Simulation summary

Within HISS, a (110)-oriented surface of RhZnSn [F-43m] (10.7 Å film) (remark: doubtful) is found to have a density of states within about 0.2 eV of the Fermi level of 0.377 states/eV per atom.